Computed values

| Crystal | System | Method | Remark | Result |
|---|---|---|---|---|
| interstitial O near the interface of Al2O3 on Ge(001) | 1.5 Å into the Ge from interface 2, the lower (001) face of Ge against Al2O3, bonded to 2 Ge at charge 0, bonded to 1 Al + 2 Ge at charge -2 | HSE06 | one site in one model; one charge is only metastable; not converged with the cell's size; this method missed its lab check; includes rebonding | optical (vertical) transition level ε_opt(-1→0) above the valence band edge of Ge -0.12 eV; relaxation energy after the vertical transition from charge -1 to 0 1.36 eV; offset ΔQ of the potential energy minima in the configuration coordinate diagram, 0/-1 12.4 amu^½ Å |
| V_Ge near the GeO₂/Ge(001) interface | 8.4 Å from interface 2 into the Ge, bonded to 4 Ge atoms | HSE06 | one site in one model; not converged with the cell's size; this method missed its lab check | optical (vertical) transition level ε_opt(0→-1) above the valence band edge of Ge 0.12 eV; relaxation energy after the vertical transition from charge 0 to -1 0.09 eV; optical (vertical) transition level ε_opt(-1→0) above the valence band edge of Ge -0.07 eV; relaxation energy after the vertical transition from charge -1 to 0 0.10 eV; offset ΔQ of the potential energy minima in the configuration coordinate diagram, 0/-1 2.8 amu^½ Å |
| V_Ge near the SiO₂/Ge(001) interface | 4.9 Å from interface 1 into the Ge, bonded to 4 Ge atoms | HSE06 | one site in one model; one charge is only metastable; not converged with the cell's size; this method missed its lab check | optical (vertical) transition level ε_opt(-2→-3) above the valence band edge of Ge 0.81 eV; relaxation energy after the vertical transition from charge -2 to -3 0.12 eV; optical (vertical) transition level ε_opt(-3→-2) above the valence band edge of Ge 0.64 eV; relaxation energy after the vertical transition from charge -3 to -2 0.06 eV; offset ΔQ of the potential energy minima in the configuration coordinate diagram, -2/-3 2.0 amu^½ Å |